Calculated properties

crystal; space group; case; functional; remark; max. atomic spin moment ms [μ_B]
CoAuF6; P-1; sheet, thickness of 3 layers; r2SCAN; -; 3.034
Pt2MnTa; P4/mmm; -; optB86b-vdW; -; 2.432
CaAl2O4; P21/m; Nb substituting for Al (site 2 of 2), 1 in 8; PBEsol+SOC; doubtful: differences from other cells or methods may come from unequal k-meshes, smearings or other settings; 1.248
CuB2C8N8; C2/m; -; r²SCAN+D3(BJ)-ATM; -; 0.751
4Hb-TaS2; -; vanadium on the Ta site (site 1 of 2), substitution level 1/12; HISS; -; 2.267
CoSbO4; C2/c; -; TM; -; 1.750
VSn4S5Se5; P3m1; neutral Sn vacancy (site 3 of 4), 45-atom cell; LDA; doubtful: the cells may differ in a second way, such as a distortion that only some of them made, so their differences needn't come from the stated change; 1.367
antifluorite Li2O; -; point defect Mo_Li, substitution level 1/32; HSE06; doubtful: two programs disagree under PBEsol; 3.464